Ru(0001) with one hcp-bound O atom per four top-layer Ru atoms (2×2 periodicity), surface Ru atom (bonded to 9 Ru, and to Cl of the adsorbate; 1.2 Å below the adsorbate-free surface's top heavy atom) beside intact adsorbed SiCl4, surface coverage 0.99 nm⁻² | r2SCAN on r2SCAN+rVV10 geometries (remark: at best metastable, as a reacted form is lower) | Bader charge of Ru (ground state): 0.04 e | Bader charge of Ru (with the core hole, counting its charge): -0.23 e
hydroxylated α-Al2O3(0001), with 15.3 bridging OH per nm², after adsorbing 1.5 HCl per nm², reaction HCl(g) → HCl(surface, split or whole), 1.37 nm² cell | RPA@PBEsol//r2SCAN+rVV10 (remark: not checked against measurements) | mean reaction energy (from zero up to this coverage): -0.62 eV
low-density a-InGaZnO4 (ρ = 5.53 g/cm³), Ga atom (bonded to 4 O; 3.69 Å from the defect) at an O vacancy holding one H (charge +1; as H on metal; the missing O was bonded to 3 In and 1 Zn; nearest metals In at 1.8 Å, In at 2.5 Å, In at 2.8 Å, In at 2.9 Å and Zn at 3.0 Å) | r2SCAN (remark: such values missed their lab check; a learned potential made the glass) | quadrupole coupling C_Q of ⁷¹Ga: 23.4 MHz | field-gradient asymmetry η: 0.70
NbS (P-6m2) | RPBE + Boltzmann transport (remark: the same calculation in r2SCAN missed its lab check) | phonon-limited resistivity at 295 K (along a): 25.2 μΩ cm | phonon-limited resistivity at 295 K (along c): 14.1 μΩ cm | phonon-limited resistivity at 295 K (averaged over directions): 19.9 μΩ cm